First-principles data

Crystal & Space group & System & Method & net magnetization [μ_B/atom] \\
\hline
VAsBr & P3m1 & +2% uniaxial strain along [1-100] & r2SCAN+rVV10 & 0.34 \\
VCrCl$_{6}$ & - & two-dimensional crystal & r2SCAN meta-GGA & 0.62 \\
Cu$_{3}$Zn$_{2}$O$_{5}$ & R$\bar{3}$m & - & r2SCAN meta-GGA & 0.30 \\
Be$_{3}$MnAu$_{3}$Cd & R3 & - & DFT (PBE) & 0.00 \\
AgCuV2O4 & Cm & - & PBE+U & 0.50 \\
Ru$_{3}$CoNi$_{4}$ & P2/m & - & DFT (PBE) & 0.39 \\
MoReS$_{2}$Se$_{2}$ & P$\bar{6}$m2 & - & DFT (PBE) & 0.05 \\
Fe$_{3}$O$_{5}$ & Amm2 & +4.5% shear strain between [010] and [100] & DFT (PBE) & 0.81 \\
Co$_{6}$AuGe$_{4}$ & R$\bar{3}$m & - & DFT (PBE) & 0.00 \\
FeLi$_{3}$ & Pm$\bar{3}$m & - & DFT (PBE) & 0.61 \\
CrNbN$_{2}$ & R$\bar{3}$m & at 10 GPa & DFT (PBE) & 0.44 \\
CuAlCr4S8 & F-43m & at 3 GPa & TASK & 0.86 \\